compound  symmetry  theory  result
Au₃AsS₄  Pmn2₁, No. 31  HSE06 hybrid DFT  total magnetic moment per atom 0.0 μB per atom
ordered Hf₀.₅Zr₀.₅AuGa  P-6m2, No. 187  r²SCAN+rVV10  formation energy from the elements -0.6 eV per atom
Mg₂InSbN₄  Pmn2₁, No. 31  HSE06 hybrid DFT  V/N 14 Å³ per atom
Mn₄FeSi₃  P-31m, No. 162  r2SCAN meta-GGA  mass density 6.00 g/cc; E_hull (compound itself excluded from the hull) -10 meV atom⁻¹; cohesive energy (E_coh) 4.33 eV per atom; density of states at the Fermi level 0.43 per eV per atom